{"compound": "La3Ga2AlCr2O12", "space_group": "I-42d", "method": "DFT (r2SCAN)", "shear modulus [GPa]": 80, "Young's modulus [GPa]": 206}
{"compound": "YTh3C2As2", "space_group": "R-3m", "method": "DFT-PBEsol", "shear modulus [GPa]": 68, "Young's modulus [GPa]": 173}
{"compound": "PtTe", "space_group": "P-3m1", "method": "r²SCAN+D4", "shear modulus [GPa]": 19, "Young's modulus [GPa]": 51}
{"compound": "Os8Ga4Sn3Ge6", "space_group": "C2/c", "method": "DFT (r2SCAN)", "shear modulus [GPa]": 93, "Young's modulus [GPa]": 240}
{"compound": "MgVRu2", "space_group": "Fm-3m", "method": "DFT (r2SCAN)", "shear modulus [GPa]": 86, "Young's modulus [GPa]": 227}
{"compound": "ordered Zr0.5Ti0.5B2", "space_group": "P6/mmm", "method": "DFT (r2SCAN)", "shear modulus [GPa]": 251, "Young's modulus [GPa]": 564}
{"compound": "NaCuIn2Te4", "space_group": "I-42m", "method": "r²SCAN+rVV10", "shear modulus [GPa]": 11, "Young's modulus [GPa]": 31}
{"compound": "GdCuO2", "space_group": "Pnma", "method": "DFT (r2SCAN)", "shear modulus [GPa]": 39, "Young's modulus [GPa]": 106}